Relaxed structures from a DFT study of cyclo[CCHCHCHCHCHCHCH] adsorbed on Al/Cu-terminated η2-CuAl(001) (axes b < c < a)

They can include metastable forms and reference structures, such as a clean host or a free molecule. Learned potentials proposed many of the starting structures, and made any amorphous part.

A slab (Al60C8Cu55H7), relaxed in rev-vdW-DF2 with the first 80 atoms held:
130
Lattice="11.861 0 0 -5.7262 10.3872 0 0 0 27.5" pbc="T T F"
Al 3.222 1.439 6
Cu 5.719 1.651 6.026
Al -0.295 3.516 6
Cu 2.202 3.728 6.026
Al 8.048 5.594 6
Cu -1.315 5.806 6.026
Al 4.531 7.671 6
Cu 7.028 7.883 6.026
Al 1.013 9.749 6
Cu 3.511 9.961 6.026
Al 8.217 1.863 6.053
Al 4.699 3.94 6.053
Al 1.182 6.018 6.053
Al -2.335 8.095 6.053
Al 6.008 10.173 6.053
Cu 1.074 1.818 7.314
Cu 9.417 3.895 7.314
Cu 5.9 5.973 7.314
Cu 2.382 8.05 7.314
Cu -1.135 10.128 7.314
Cu 10.333 1.429 7.399
Cu 6.815 3.507 7.399
Cu 3.298 5.584 7.399
Cu -0.219 7.662 7.399
Cu -3.737 9.739 7.399
Al 5.745 1.694 8.638
Al 2.228 3.772 8.638
Al -1.29 5.849 8.638
Al 7.054 7.926 8.638
Al 3.536 10.004 8.638
Al 2.954 0.985 8.86
Al -0.563 3.063 8.86
Al 7.78 5.14 8.86
Al 4.263 7.217 8.86
Al 0.745 9.295 8.86
Al 0.163 0.276 9.083
Al 8.507 2.353 9.083
Al 4.989 4.431 9.083
Al 1.472 6.508 9.083
Al -2.046 8.586 9.083
Cu 7.436 0.541 10.321
Cu 3.919 2.618 10.321
Cu 0.401 4.696 10.321
Cu -3.116 6.773 10.321
Cu 5.227 8.851 10.321
Cu 4.834 0.152 10.406
Cu 1.317 2.229 10.406
Cu -2.201 4.307 10.406
Cu 6.143 6.384 10.406
Cu 2.625 8.462 10.406
Al 9.552 0.107 11.668
Cu 0.189 0.319 11.694
Al 2.686 0.531 11.72
Al 6.035 2.185 11.668
Cu 8.532 2.397 11.694
Al -0.832 2.608 11.72
Al 2.517 4.262 11.668
Cu 5.015 4.474 11.694
Al 7.512 4.686 11.72
Al -1 6.34 11.668
Cu 1.497 6.551 11.694
Al 3.995 6.763 11.72
Al -4.518 8.417 11.668
Cu -2.02 8.629 11.694
Al 0.477 8.841 11.72
Cu 7.404 0.486 12.982
Cu 3.886 2.564 12.982
Cu 0.369 4.641 12.982
Cu -3.148 6.718 12.982
Cu 5.195 8.796 12.982
Cu 4.802 0.097 13.067
Cu 1.284 2.175 13.067
Cu -2.233 4.252 13.067
Cu 6.111 6.33 13.067
Cu 2.593 8.407 13.067
Al 0.214 0.362 14.305
Al 8.557 2.44 14.305
Al 5.04 4.517 14.305
Al 1.523 6.595 14.305
Al -1.995 8.672 14.305
Al 2.26 3.848 14.522
Al -1.244 5.915 14.538
Al 7.106 7.988 14.518
Al 5.753 1.728 14.574
Al 3.591 10.031 14.552
Al 2.938 1.051 14.743
Al 7.813 5.184 14.738
Al 4.31 7.23 14.716
Al -0.543 3.106 14.752
Al 0.765 9.341 14.794
Cu 7.699 0.91 16.014
Cu 6.753 3.36 16.006
Cu 10.223 1.289 16.066
Cu 3.207 5.442 16.062
Cu -0.286 7.513 16.094
Cu 5.494 9.265 16.121
Cu -3.808 9.59 16.056
Cu 4.167 3.056 16.159
Cu 0.654 5.127 16.201
Cu -2.836 7.199 16.179
Al -1.557 9.375 17.046
Al 0.568 0.954 17.119
Al 5.413 5.097 17.116
Al 1.95 7.295 17.104
Cu 7.866 5.253 17.226
Cu 4.39 7.342 17.191
Cu 3.059 1.137 17.251
Cu -0.517 3.174 17.252
Al 1.981 3.355 17.294
Al -1.573 5.364 17.271
Al 6.844 7.528 17.286
Cu 0.924 9.496 17.332
Al 5.537 1.498 17.508
Al 8.768 2.833 17.459
Al 3.487 9.702 17.569
C 6.802 1.116 19.027
C 7.865 2.085 19.268
H 7.405 3.073 19.451
H -0.225 9.938 19.546
C 0.836 10.226 19.577
H 4.975 9.316 19.677
C 4.028 9.873 19.659
C 9.162 1.96 19.918
C 10.009 0.893 19.974
H 11.038 1.112 20.281
H 9.574 2.914 20.269
C 2.978 9.06 20.264
C 1.627 9.264 20.3
H 3.323 8.095 20.653
H 1.037 8.479 20.783

A slab (Al60C8Cu55H7), relaxed in rev-vdW-DF2 with the first 80 atoms held:
130
Lattice="11.861 0 0 -5.7262 10.3872 0 0 0 27.5" pbc="T T F"
Al 3.222 1.439 6
Cu 5.719 1.651 6.026
Al -0.295 3.516 6
Cu 2.202 3.728 6.026
Al 8.048 5.594 6
Cu -1.315 5.806 6.026
Al 4.531 7.671 6
Cu 7.028 7.883 6.026
Al 1.013 9.749 6
Cu 3.511 9.961 6.026
Al 8.217 1.863 6.053
Al 4.699 3.94 6.053
Al 1.182 6.018 6.053
Al -2.335 8.095 6.053
Al 6.008 10.173 6.053
Cu 1.074 1.818 7.314
Cu 9.417 3.895 7.314
Cu 5.9 5.973 7.314
Cu 2.382 8.05 7.314
Cu -1.135 10.128 7.314
Cu 10.333 1.429 7.399
Cu 6.815 3.507 7.399
Cu 3.298 5.584 7.399
Cu -0.219 7.662 7.399
Cu -3.737 9.739 7.399
Al 5.745 1.694 8.638
Al 2.228 3.772 8.638
Al -1.29 5.849 8.638
Al 7.054 7.926 8.638
Al 3.536 10.004 8.638
Al 2.954 0.985 8.86
Al -0.563 3.063 8.86
Al 7.78 5.14 8.86
Al 4.263 7.217 8.86
Al 0.745 9.295 8.86
Al 0.163 0.276 9.083
Al 8.507 2.353 9.083
Al 4.989 4.431 9.083
Al 1.472 6.508 9.083
Al -2.046 8.586 9.083
Cu 7.436 0.541 10.321
Cu 3.919 2.618 10.321
Cu 0.401 4.696 10.321
Cu -3.116 6.773 10.321
Cu 5.227 8.851 10.321
Cu 4.834 0.152 10.406
Cu 1.317 2.229 10.406
Cu -2.201 4.307 10.406
Cu 6.143 6.384 10.406
Cu 2.625 8.462 10.406
Al 9.552 0.107 11.668
Cu 0.189 0.319 11.694
Al 2.686 0.531 11.72
Al 6.035 2.185 11.668
Cu 8.532 2.397 11.694
Al -0.832 2.608 11.72
Al 2.517 4.262 11.668
Cu 5.015 4.474 11.694
Al 7.512 4.686 11.72
Al -1 6.34 11.668
Cu 1.497 6.551 11.694
Al 3.995 6.763 11.72
Al -4.518 8.417 11.668
Cu -2.02 8.629 11.694
Al 0.477 8.841 11.72
Cu 7.404 0.486 12.982
Cu 3.886 2.564 12.982
Cu 0.369 4.641 12.982
Cu -3.148 6.718 12.982
Cu 5.195 8.796 12.982
Cu 4.802 0.097 13.067
Cu 1.284 2.175 13.067
Cu -2.233 4.252 13.067
Cu 6.111 6.33 13.067
Cu 2.593 8.407 13.067
Al 0.214 0.362 14.305
Al 8.557 2.44 14.305
Al 5.04 4.517 14.305
Al 1.523 6.595 14.305
Al -1.995 8.672 14.305
Al 2.264 3.858 14.52
Al -1.253 5.912 14.532
Al 7.091 7.989 14.532
Al 3.595 10.078 14.519
Al 5.755 1.711 14.592
Al 2.938 1.033 14.727
Al 7.806 5.184 14.674
Al 0.795 9.304 14.727
Al -0.542 3.094 14.753
Al 4.28 7.252 14.753
Cu 6.75 3.396 15.954
Cu 7.654 0.951 16.08
Cu 10.192 1.309 16.116
Cu 4.173 3.007 16.08
Cu 3.261 5.402 16.116
Cu -0.301 7.521 16.068
Cu -3.82 9.599 16.068
Cu 0.641 5.117 16.177
Cu -2.848 7.228 16.171
Cu 5.481 9.264 16.177
Al 0.56 0.977 17.113
Cu 7.867 5.287 17.106
Al 1.894 7.195 17.113
Al -1.602 9.337 17.128
Cu 3.048 1.145 17.227
Cu 0.839 9.454 17.227
Cu -0.519 3.197 17.256
Al 2.001 3.372 17.282
Al -1.569 5.413 17.285
Cu 4.359 7.321 17.256
Al 6.807 7.471 17.285
Al 3.295 9.612 17.282
Al 8.754 2.963 17.488
Al 5.404 4.941 17.487
Al 5.576 1.408 17.584
C 6.301 2.634 19.005
H 7.944 1.339 19.228
H 4.374 3.449 19.23
C 7.673 2.402 19.33
C 5.437 3.724 19.33
C 8.731 3.147 19.953
C 5.579 5.01 19.954
H 9.612 2.523 20.148
H 4.608 5.482 20.149
C 8.902 4.485 20.337
C 6.669 5.805 20.338
C 8.054 5.598 20.437
H -1.931 4.701 20.65
H 6.364 6.809 20.651
H -3.274 6.5 20.756

A slab (Al60C8Cu55H7), relaxed in rev-vdW-DF2 with the first 80 atoms held:
130
Lattice="11.861 0 0 -5.7262 10.3872 0 0 0 27.5" pbc="T T F"
Al 3.222 1.439 6
Cu 5.719 1.651 6.026
Al -0.295 3.516 6
Cu 2.202 3.728 6.026
Al 8.048 5.594 6
Cu -1.315 5.806 6.026
Al 4.531 7.671 6
Cu 7.028 7.883 6.026
Al 1.013 9.749 6
Cu 3.511 9.961 6.026
Al 8.217 1.863 6.053
Al 4.699 3.94 6.053
Al 1.182 6.018 6.053
Al -2.335 8.095 6.053
Al 6.008 10.173 6.053
Cu 1.074 1.818 7.314
Cu 9.417 3.895 7.314
Cu 5.9 5.973 7.314
Cu 2.382 8.05 7.314
Cu -1.135 10.128 7.314
Cu 10.333 1.429 7.399
Cu 6.815 3.507 7.399
Cu 3.298 5.584 7.399
Cu -0.219 7.662 7.399
Cu -3.737 9.739 7.399
Al 5.745 1.694 8.638
Al 2.228 3.772 8.638
Al -1.29 5.849 8.638
Al 7.054 7.926 8.638
Al 3.536 10.004 8.638
Al 2.954 0.985 8.86
Al -0.563 3.063 8.86
Al 7.78 5.14 8.86
Al 4.263 7.217 8.86
Al 0.745 9.295 8.86
Al 0.163 0.276 9.083
Al 8.507 2.353 9.083
Al 4.989 4.431 9.083
Al 1.472 6.508 9.083
Al -2.046 8.586 9.083
Cu 7.436 0.541 10.321
Cu 3.919 2.618 10.321
Cu 0.401 4.696 10.321
Cu -3.116 6.773 10.321
Cu 5.227 8.851 10.321
Cu 4.834 0.152 10.406
Cu 1.317 2.229 10.406
Cu -2.201 4.307 10.406
Cu 6.143 6.384 10.406
Cu 2.625 8.462 10.406
Al 9.552 0.107 11.668
Cu 0.189 0.319 11.694
Al 2.686 0.531 11.72
Al 6.035 2.185 11.668
Cu 8.532 2.397 11.694
Al -0.832 2.608 11.72
Al 2.517 4.262 11.668
Cu 5.015 4.474 11.694
Al 7.512 4.686 11.72
Al -1 6.34 11.668
Cu 1.497 6.551 11.694
Al 3.995 6.763 11.72
Al -4.518 8.417 11.668
Cu -2.02 8.629 11.694
Al 0.477 8.841 11.72
Cu 7.404 0.486 12.982
Cu 3.886 2.564 12.982
Cu 0.369 4.641 12.982
Cu -3.148 6.718 12.982
Cu 5.195 8.796 12.982
Cu 4.802 0.097 13.067
Cu 1.284 2.175 13.067
Cu -2.233 4.252 13.067
Cu 6.111 6.33 13.067
Cu 2.593 8.407 13.067
Al 0.214 0.362 14.305
Al 8.557 2.44 14.305
Al 5.04 4.517 14.305
Al 1.523 6.595 14.305
Al -1.995 8.672 14.305
Al -1.237 5.918 14.525
Al 7.088 7.986 14.525
Al 3.572 10.083 14.525
Al 5.787 1.723 14.572
Al 2.232 3.823 14.572
Al 2.956 0.988 14.672
Al -0.559 3.125 14.749
Al 7.813 5.189 14.737
Al 4.29 7.27 14.737
Al 0.798 9.329 14.75
Cu 4.143 3 16.023
Cu 6.705 3.406 16.021
Cu 3.262 5.439 16.021
Cu 10.255 1.291 16.073
Cu -0.304 7.528 16.073
Cu -3.832 9.578 16.056
Cu 7.657 1.01 16.22
Cu 0.705 5.116 16.22
Cu -2.865 7.2 16.173
Cu 5.478 9.277 16.173
Al 0.605 1.001 17.131
Cu 3.031 1.119 17.117
Al 8.911 3.068 17.105
Al 1.902 7.208 17.104
Al -1.625 9.325 17.131
Cu -0.444 3.218 17.246
Cu 7.848 5.271 17.239
Cu 4.344 7.34 17.239
Cu 0.823 9.476 17.247
Al -1.511 5.456 17.291
Al 6.778 7.46 17.262
Al 3.298 9.62 17.291
Al 5.309 4.97 17.544
Al 5.491 1.434 17.566
Al 2.119 3.424 17.568
C 4.607 3.784 19.013
H 2.97 5.085 19.244
H 6.532 2.968 19.251
C 3.239 4.022 19.349
C 5.469 2.694 19.351
C 5.32 1.41 19.987
C 2.177 3.279 19.977
H 6.288 0.946 20.21
H 1.307 3.909 20.198
C 4.223 0.607 20.323
C 1.993 1.931 20.315
C 2.834 0.808 20.377
H 0.96 1.709 20.605
H -1.207 9.982 20.62
H -3.436 10.282 20.645

A slab (Al60C8Cu55H7), relaxed in rev-vdW-DF2 with the first 80 atoms held:
130
Lattice="11.861 0 0 -5.7262 10.3872 0 0 0 27.5" pbc="T T F"
Al 3.222 1.439 6
Cu 5.719 1.651 6.026
Al -0.295 3.516 6
Cu 2.202 3.728 6.026
Al 8.048 5.594 6
Cu -1.315 5.806 6.026
Al 4.531 7.671 6
Cu 7.028 7.883 6.026
Al 1.013 9.749 6
Cu 3.511 9.961 6.026
Al 8.217 1.863 6.053
Al 4.699 3.94 6.053
Al 1.182 6.018 6.053
Al -2.335 8.095 6.053
Al 6.008 10.173 6.053
Cu 1.074 1.818 7.314
Cu 9.417 3.895 7.314
Cu 5.9 5.973 7.314
Cu 2.382 8.05 7.314
Cu -1.135 10.128 7.314
Cu 10.333 1.429 7.399
Cu 6.815 3.507 7.399
Cu 3.298 5.584 7.399
Cu -0.219 7.662 7.399
Cu -3.737 9.739 7.399
Al 5.745 1.694 8.638
Al 2.228 3.772 8.638
Al -1.29 5.849 8.638
Al 7.054 7.926 8.638
Al 3.536 10.004 8.638
Al 2.954 0.985 8.86
Al -0.563 3.063 8.86
Al 7.78 5.14 8.86
Al 4.263 7.217 8.86
Al 0.745 9.295 8.86
Al 0.163 0.276 9.083
Al 8.507 2.353 9.083
Al 4.989 4.431 9.083
Al 1.472 6.508 9.083
Al -2.046 8.586 9.083
Cu 7.436 0.541 10.321
Cu 3.919 2.618 10.321
Cu 0.401 4.696 10.321
Cu -3.116 6.773 10.321
Cu 5.227 8.851 10.321
Cu 4.834 0.152 10.406
Cu 1.317 2.229 10.406
Cu -2.201 4.307 10.406
Cu 6.143 6.384 10.406
Cu 2.625 8.462 10.406
Al 9.552 0.107 11.668
Cu 0.189 0.319 11.694
Al 2.686 0.531 11.72
Al 6.035 2.185 11.668
Cu 8.532 2.397 11.694
Al -0.832 2.608 11.72
Al 2.517 4.262 11.668
Cu 5.015 4.474 11.694
Al 7.512 4.686 11.72
Al -1 6.34 11.668
Cu 1.497 6.551 11.694
Al 3.995 6.763 11.72
Al -4.518 8.417 11.668
Cu -2.02 8.629 11.694
Al 0.477 8.841 11.72
Cu 7.404 0.486 12.982
Cu 3.886 2.564 12.982
Cu 0.369 4.641 12.982
Cu -3.148 6.718 12.982
Cu 5.195 8.796 12.982
Cu 4.802 0.097 13.067
Cu 1.284 2.175 13.067
Cu -2.233 4.252 13.067
Cu 6.111 6.33 13.067
Cu 2.593 8.407 13.067
Al 0.214 0.362 14.305
Al 8.557 2.44 14.305
Al 5.04 4.517 14.305
Al 1.523 6.595 14.305
Al -1.995 8.672 14.305
Al 2.274 3.877 14.489
Al -1.253 5.913 14.516
Al 3.56 10.098 14.525
Al 5.772 1.718 14.603
Al 7.071 7.948 14.573
Al 2.973 1.045 14.738
Al 4.261 7.271 14.749
Al 0.782 9.305 14.695
Al -0.525 3.1 14.755
Al 7.822 5.163 14.76
Cu -3.828 9.624 15.965
Cu 10.267 1.278 16.094
Cu 4.19 3.044 16.14
Cu 6.704 3.381 16.124
Cu 3.228 5.439 16.091
Cu -2.886 7.211 16.128
Cu -0.308 7.505 16.052
Cu 5.479 9.264 16.091
Cu 0.647 5.128 16.16
Cu 7.658 1.024 16.25
Al 8.924 3.097 17.113
Al 1.916 7.239 17.088
Cu 0.815 9.439 17.145
Cu 2.953 1.142 17.177
Al 1.924 3.319 17.183
Al 5.436 5.21 17.154
Al -1.7 9.2 17.202
Cu -0.494 3.193 17.256
Cu 7.855 5.371 17.272
Al -1.529 5.48 17.292
Cu 4.414 7.402 17.261
Al 3.309 9.623 17.273
Al 0.484 0.784 17.489
Al 5.441 1.241 17.553
Al 6.988 7.831 17.605
C 4.027 0.795 19.02
H 3.627 2.822 19.401
C -4.374 8.998 19.401
C -1.846 9.739 19.357
C -5.155 10.293 19.421
C 3.213 1.811 19.54
C -2.947 8.892 19.564
H 5.647 10.028 19.572
H -0.894 9.278 19.654
H -2.638 7.882 19.863
H 7.008 8.258 20.068
C 0.909 1.033 20.289
C 2.028 1.818 20.358
H 0.062 1.411 20.874
H 1.937 2.71 20.987

A slab (Al60C8Cu55H7), relaxed in rev-vdW-DF2 with the first 80 atoms held:
130
Lattice="11.861 0 0 -5.7262 10.3872 0 0 0 27.5" pbc="T T F"
Al 3.222 1.439 6
Cu 5.719 1.651 6.026
Al -0.295 3.516 6
Cu 2.202 3.728 6.026
Al 8.048 5.594 6
Cu -1.315 5.806 6.026
Al 4.531 7.671 6
Cu 7.028 7.883 6.026
Al 1.013 9.749 6
Cu 3.511 9.961 6.026
Al 8.217 1.863 6.053
Al 4.699 3.94 6.053
Al 1.182 6.018 6.053
Al -2.335 8.095 6.053
Al 6.008 10.173 6.053
Cu 1.074 1.818 7.314
Cu 9.417 3.895 7.314
Cu 5.9 5.973 7.314
Cu 2.382 8.05 7.314
Cu -1.135 10.128 7.314
Cu 10.333 1.429 7.399
Cu 6.815 3.507 7.399
Cu 3.298 5.584 7.399
Cu -0.219 7.662 7.399
Cu -3.737 9.739 7.399
Al 5.745 1.694 8.638
Al 2.228 3.772 8.638
Al -1.29 5.849 8.638
Al 7.054 7.926 8.638
Al 3.536 10.004 8.638
Al 2.954 0.985 8.86
Al -0.563 3.063 8.86
Al 7.78 5.14 8.86
Al 4.263 7.217 8.86
Al 0.745 9.295 8.86
Al 0.163 0.276 9.083
Al 8.507 2.353 9.083
Al 4.989 4.431 9.083
Al 1.472 6.508 9.083
Al -2.046 8.586 9.083
Cu 7.436 0.541 10.321
Cu 3.919 2.618 10.321
Cu 0.401 4.696 10.321
Cu -3.116 6.773 10.321
Cu 5.227 8.851 10.321
Cu 4.834 0.152 10.406
Cu 1.317 2.229 10.406
Cu -2.201 4.307 10.406
Cu 6.143 6.384 10.406
Cu 2.625 8.462 10.406
Al 9.552 0.107 11.668
Cu 0.189 0.319 11.694
Al 2.686 0.531 11.72
Al 6.035 2.185 11.668
Cu 8.532 2.397 11.694
Al -0.832 2.608 11.72
Al 2.517 4.262 11.668
Cu 5.015 4.474 11.694
Al 7.512 4.686 11.72
Al -1 6.34 11.668
Cu 1.497 6.551 11.694
Al 3.995 6.763 11.72
Al -4.518 8.417 11.668
Cu -2.02 8.629 11.694
Al 0.477 8.841 11.72
Cu 7.404 0.486 12.982
Cu 3.886 2.564 12.982
Cu 0.369 4.641 12.982
Cu -3.148 6.718 12.982
Cu 5.195 8.796 12.982
Cu 4.802 0.097 13.067
Cu 1.284 2.175 13.067
Cu -2.233 4.252 13.067
Cu 6.111 6.33 13.067
Cu 2.593 8.407 13.067
Al 0.214 0.362 14.305
Al 8.557 2.44 14.305
Al 5.04 4.517 14.305
Al 1.523 6.595 14.305
Al -1.995 8.672 14.305
Al 2.257 3.854 14.525
Al -1.245 5.916 14.544
Al 7.108 7.982 14.518
Al 3.593 10.032 14.535
Al 5.75 1.735 14.57
Al 2.935 1.045 14.733
Al 4.314 7.236 14.733
Al -0.542 3.12 14.751
Al 7.812 5.185 14.755
Al 0.77 9.348 14.808
Cu 7.692 0.918 16.005
Cu 10.239 1.287 16.035
Cu 6.751 3.35 16.044
Cu 3.209 5.453 16.071
Cu -0.278 7.525 16.099
Cu 5.501 9.259 16.118
Cu -3.805 9.58 16.051
Cu 4.155 3.068 16.15
Cu 0.656 5.135 16.209
Cu -2.83 7.189 16.197
Al -1.555 9.384 17.034
Al 0.587 0.968 17.079
Al 5.415 5.115 17.118
Al 1.954 7.307 17.112
Cu 3.047 1.139 17.232
Cu 4.392 7.362 17.232
Cu -0.514 3.176 17.251
Al 1.983 3.365 17.303
Cu 7.879 5.227 17.263
Al -1.558 5.371 17.292
Al 6.852 7.519 17.29
Al 8.794 2.798 17.419
Cu 0.951 9.524 17.392
Al 5.49 1.517 17.503
Al 3.498 9.724 17.514
C 6.648 0.932 18.992
C 7.821 1.734 19.296
C 9.779 0.079 19.511
H 10.873 0.189 19.507
H 7.578 2.789 19.51
H -0.56 9.92 19.527
C 9.132 1.354 19.607
C 0.532 10.058 19.557
H 9.813 2.181 19.849
C 3.689 9.162 20.033
H 4.559 8.509 20.155
C 1.153 9.02 20.288
C 2.488 8.611 20.45
H 0.427 8.318 20.712
H 2.596 7.629 20.921
